Simulation summary

PBEsol+DMFT predicts that molybdenum monocarbide (space group Cmcm, no. 63) has a maximum dynamically screened moment of a d shell in the paramagnetic state of 0.036 μ_B, a max. d-shell μ<sub>inst</sub> of 1.722 μ_B and a quasiparticle mass enhancement 1/Z of 1.081.

PBEsol+DMFT gives MnZn<sub>3</sub>Te<sub>4</sub> (space group P-42m, no. 111) (+1.6% biaxial strain in the (110) plane, other dimensions held) a maximum dynamically screened moment of a d shell in the paramagnetic state of 4.829 μ_B and a max. d-shell μ<sub>inst</sub> of 4.847 μ_B.

PBEsol+DMFT predicts that FeC2N2SeS (space group Cm) (remark: not the ground state) has a maximum dynamically screened moment of a d shell in the paramagnetic state of 3.767 μ_B and a max. d-shell μ<sub>inst</sub> of 3.809 μ_B.

PBEsol+DMFT gives CrAu4 (space group C2/m) a maximum dynamically screened moment of a d shell in the paramagnetic state of 4.329 μ_B and a max. d-shell μ<sub>inst</sub> of 4.414 μ_B.

PBEsol+DMFT predicts that PdPtAgAl (space group I4/mmm, no. 139) has a maximum dynamically screened moment of a d shell in the paramagnetic state of 0.000 μ_B, a max. d-shell μ<sub>inst</sub> of 0.672 μ_B and a quasiparticle mass enhancement 1/Z of 1.007.

PBEsol+DMFT gives HfZr<sub>2</sub>NbN<sub>4</sub> (space group P3m1, no. 156) a maximum dynamically screened moment of a d shell in the paramagnetic state of 0.059 μ_B, a max. d-shell μ<sub>inst</sub> of 1.581 μ_B and a quasiparticle mass enhancement 1/Z of 1.014.

PBEsol+DMFT predicts that NiPd<sub>2</sub>Pt<sub>3</sub>Sb<sub>6</sub> (space group R-3, no. 148) has a maximum dynamically screened moment of a d shell in the paramagnetic state of 0.107 μ_B, a max. d-shell μ<sub>inst</sub> of 0.973 μ_B and a quasiparticle mass enhancement 1/Z of 1.087.

PBEsol+DMFT gives NbWS<sub>2</sub>Te<sub>2</sub> (space group P3m1, no. 156) a maximum dynamically screened moment of a d shell in the paramagnetic state of 0.299 μ_B, a max. d-shell μ<sub>inst</sub> of 1.727 μ_B and a quasiparticle mass enhancement 1/Z of 1.163.

PBEsol+DMFT gives HfCrN (space group P4/nmm) a maximum dynamically screened moment of a d shell in the paramagnetic state of 0.348 μ_B, a max. d-shell μ<sub>inst</sub> of 2.016 μ_B and a quasiparticle mass enhancement 1/Z of 1.390.

PBEsol+DMFT predicts that L12 Ni<sub>3</sub>Sn has a maximum dynamically screened moment of a d shell in the paramagnetic state of 0.092 μ_B, a max. d-shell μ<sub>inst</sub> of 0.986 μ_B and a quasiparticle mass enhancement 1/Z of 1.600.

PBEsol+DMFT gives Li2NbAsO6 (space group R-3) a maximum dynamically screened moment of a d shell in the paramagnetic state of 0.036 μ_B and a max. d-shell μ<sub>inst</sub> of 1.390 μ_B.

PBEsol+DMFT gives Fe<sub>2</sub>Pd<sub>3</sub>Ni (space group C2/m, no. 12) a maximum dynamically screened moment of a d shell in the paramagnetic state of 2.819 μ_B and a max. d-shell μ<sub>inst</sub> of 2.956 μ_B.